[r2SCAN+rVV10] film of rock-salt NbN(100) on Sr2Ge(100) (remark: this method failed a lab check: work of separation): work of separation = 0.816 J/m²
[r2SCAN+rVV10] R-3m Sr3P2O8(01-15) on I4/mmm Ba2ZnN2(110): work of separation = 0.849 J/m², minimum distance across the interface d_min = 2.56 Å, interfacial dipole = 1.10 eV
[r2SCAN+rVV10] 2L-Co2SbTe2 (remark: this method failed a lab check: work of separation): work of separation = 0.574 J/m²
[r2SCAN+rVV10] Im-3m Na(100) on Fm-3m PbSe(100) (remark: this method failed a lab check: work of separation): work of separation = 0.576 J/m²
[r2SCAN+rVV10] Fm-3m Ag(110) on Fm-3m Na2S(110), fit 3 (remark: this method failed a lab check: work of separation): work of separation = 0.738 J/m²
[r2SCAN+rVV10] P21/m HfSe3(001) on P42/mnm MgF2(110): work of separation = 0.232 J/m², minimum distance across the interface d_min = 2.90 Å, interfacial dipole = -0.00715 eV
[r2SCAN+rVV10] film of La2O2S(01-11) on LaSF(101), lattice match 2: work of separation = 1.24 J/m², minimum distance across the interface d_min = 2.43 Å, interfacial dipole = -1.39 eV
[r2SCAN+rVV10] film of ScPt3(110) on body-centered cubic W(110): work of separation = 5.26 J/m², minimum distance across the interface d_min = 2.55 Å, contact potential difference = -0.0185 eV
[r2SCAN+rVV10] film of TiO2(100) [P42/mnm] on AlF3(01-12): work of separation = 1.20 J/m², minimum distance across the interface d_min = 1.89 Å, interfacial dipole = -2.53 eV
[r2SCAN+rVV10] film of Ag(111) on MgTi2O5(001) (remark: this method failed a lab check: work of separation): work of separation = 0.687 J/m²
[r2SCAN+rVV10] Ni(111) on TaN(11−20) (ε-TaN structure): work of separation = 2.95 J/m², W_adh (upper limit 2 × metal surface energy) = 2.95 J/m², angle of contact = 78.7 deg, equilibrium interfacial distance d_0 = 1.85 Å
[r2SCAN+rVV10] film of Cu(110) on YF3(010) (remark: this method failed a lab check: work of separation): work of separation = 0.515 J/m²
[r2SCAN+rVV10] film of AlTi4N3(0001) on Bi2TeO6(110) (remark: this method failed a lab check: work of separation): work of separation = 6.72 J/m²
[r2SCAN+rVV10] film of t-HfO2(100) on CaIn2P2(0001), lattice match 2: work of separation = 0.871 J/m², minimum distance across the interface d_min = 2.13 Å, interfacial dipole = -1.80 eV
[r2SCAN+rVV10] film of CaS(100) on BaSrTi2O6(110) [perovskite (100)]: work of separation = 1.77 J/m², minimum distance across the interface d_min = 2.44 Å, interfacial dipole = -0.0472 eV
[r2SCAN+rVV10] R-3m LiCoO2(0001) on P63/mmc MoSe2(0001): work of separation = 0.448 J/m², minimum distance across the interface d_min = 2.64 Å, interfacial dipole = -1.73 eV
[r2SCAN+rVV10] film of Li3NbO4(110) on Ge(110): work of separation = 0.657 J/m², minimum distance across the interface d_min = 1.93 Å, interfacial dipole = -1.36 eV
[r2SCAN+rVV10] F-43m CdTe(110) on I41/amd YVO4(100): work of separation = 0.526 J/m², minimum distance across the interface d_min = 2.39 Å, interfacial dipole = 0.0127 eV
[r2SCAN+rVV10] P-3m1 Ti2O(10-10) on C2/c Lu2SiO5(20-1) (remark: this method failed a lab check: work of separation): work of separation = 1.97 J/m²
[r2SCAN+rVV10] film of hexagonal GaN(11-20) on Si(110), lattice match 2: work of separation = 2.65 J/m², minimum distance across the interface d_min = 1.78 Å, interfacial dipole = -0.619 eV
[r2SCAN+rVV10] film of monoclinic MoO2(100) on Mg2Si(110) (remark: this method failed a lab check: work of separation): work of separation = 1.46 J/m²
[r2SCAN+rVV10] film of AlP(110) on InGaN2(100) [wurtzite (11-20)]: work of separation = 1.66 J/m², minimum distance across the interface d_min = 1.81 Å, interfacial dipole = 1.37 eV
[r2SCAN+rVV10] film of cubic PbTiO3(100) on ZnSe(100): work of separation = 1.07 J/m², minimum distance across the interface d_min = 1.94 Å, interfacial dipole = -0.429 eV
[r2SCAN+rVV10] film of NbAs2(20-1) on BeTe(110) (remark: this method failed a lab check: work of separation): work of separation = 0.585 J/m²
[r2SCAN+rVV10] film of hexagonal MoTe2(0001) on PbZrO3(011): work of separation = 0.309 J/m², minimum distance across the interface d_min = 3.04 Å, interfacial dipole = 0.0234 eV
[r2SCAN+rVV10] film of Ho(0001) on Ni2In3(01-11): work of separation = 2.70 J/m², minimum distance across the interface d_min = 2.63 Å, contact potential difference = -0.889 eV
[r2SCAN+rVV10] Fm-3m Xe(111) on I4/mmm Ba4Sb2O(001): work of separation = 0.165 J/m², minimum distance across the interface d_min = 4.08 Å, interfacial dipole = -0.271 eV
[r2SCAN+rVV10] Pm-3n V3Si(110) on Pm-3m SrTiO3(110) (remark: this method failed a lab check: work of separation): work of separation = 2.55 J/m²
[r2SCAN+rVV10] film of trigonal Si3N4(10-10) on KTaO3(110): work of separation = 2.92 J/m², minimum distance across the interface d_min = 1.66 Å, interfacial dipole = 3.03 eV
[r2SCAN+rVV10] film of hexagonal GaN(10-10) on GaS(0001): work of separation = 0.367 J/m², minimum distance across the interface d_min = 3.20 Å, interfacial dipole = 0.255 eV
[r2SCAN+rVV10] Pm-3m YZn(100) on Pm-3m LaMg(100): work of separation = 2.16 J/m², minimum distance across the interface d_min = 2.94 Å, contact potential difference = 1.83 eV
[r2SCAN+rVV10] film of Ru(0001) on Ni3S2(10-11), lattice match 3: work of separation = 2.93 J/m², minimum distance across the interface d_min = 2.27 Å, contact potential difference = 0.285 eV